With HSE06+SOC, we obtain for electrons in orthorhombic ZnSr$_{2}$S$_{3}$ (#62) a Seebeck coefficient α for a doping density of 1e+18/cm³ at 600 K of -500 uV/K, a Seebeck coefficient α for a doping density of 1e+19/cm³ at 600 K of -305 uV/K and a Seebeck coefficient α for a doping density of 1e+20/cm³ at 600 K of -133 uV/K.